Simulation summary

CsLiSeCl6 [P312]; hybrid DFT (HSE06); calculated Eg^dir 3.98 eV; calculated Eg^SOC 3.75 eV; calculated min. direct gap (incl. SOC) 3.82 eV
monoclinic KNdPdO3 [C2/m]; hybrid DFT (HSE06) (remark: 4f levels left out); calculated Eg^dir 2.60 eV
KCdCl3 [Pnma]; hybrid DFT (HSE06); calculated Eg^dir 5.23 eV; calculated Eg^SOC 5.06 eV
orthorhombic AlAsS4 [I222]; hybrid DFT (HSE06); calculated Eg^dir 2.99 eV; calculated Eg^SOC 2.86 eV